Simulation summary

According to LDA, monoclinic Ca₂BiSbO₆ in C2/m (remark: without LO-TO splitting) has a highest zone-center phonon frequency of 652 cm⁻¹.